{"compound": "MgZn3W4O16", "space_group": "P2", "system": "S substituting for O (site 8 of 8), 1 in 32", "method": "Hartree-Fock", "computed maximum gap around the Fermi energy [eV]": 10.57, "computed HOMO-LUMO gap [eV]": 10.57}
{"compound": "Ba3Er2O5Cl2", "space_group": "#139", "system": "neutral vacancy on the oxygen sublattice (V_{O}) (6-fold site), periodic cell with 24 atoms", "method": "DFT-HSE06", "computed maximum gap around the Fermi energy [eV]": 1.960, "computed HOMO-LUMO gap [eV]": 0.949, "net spin magnetisation per cell [μB]": 12, "max. atomic spin moment ms [μB]": 2.964}